| Formula | Symmetry | Case | Theory | Remark | net magnetic moment μ [μB per atom] |
|---|---|---|---|---|---|
| YTiGe | #139 | (100)-oriented surface, t_film = 6.0 Å | HSE06 | - | 0.6 |
| Cs4RuO4 | I4/m | (100) surface, 17.0 Å film | r²SCAN | not the ground state | 0.2 |
| Fe3Pt2Pd | - | film, in (101) orientation,, ~10 Å thick ({301} of the parent tetragonal lattice), outermost Pt replaced by Co | PBEsol | - | 1.8 |
| TaMnFeSn | #216 | (110)-oriented surface, t_film = 8.6 Å | HSE06 | - | 1.3 |
| Heusler MnPd2Sn | - | (110)-oriented surface, t_film = 6.7 Å | r²SCAN | - | 1.2 |
| GdCoSi3 | I4mm | (100) surface, 4.0 Å film | HSE06 | - | 1.7 |
| Pt5NiCu6 | #71 | (001)-oriented surface, t_film = 5.7 Å | PBEsol | - | 0.1 |
| TiAlCoCu2 | #63 | - | TM | - | 0.2 |
| LiCrSe2 | #166 | - | PBEsol+U | - | 0.8 |
| Cs2KCrBr6 | #225 | (110)-oriented surface, t_film = 11.8 Å | PBEsol | - | 0.3 |
| MgZr3Co2 | #123 | (110)-oriented surface, t_film = 4.3 Å | PBEsol | - | 0.0 |
| YFe2BSi | #107 | - | HISS | doubtful: the run may have ended in a false, metastable or unconverged electronic or spin state | 1.1 |
| MnFe2Al3 | #123 | (101)-oriented surface, t_film = 5.4 Å | PBEsol+SOC | - | 0.8 |
| Co3PtNi2 | C2/m | - | HSE06 | - | 1.4 |
| Mg4Co | #15 | (001)-oriented surface, t_film = 15.6 Å | LDA | - | 0.1 |
| Mn2FeNi | #119 | - | HSE06 | - | 2.0 |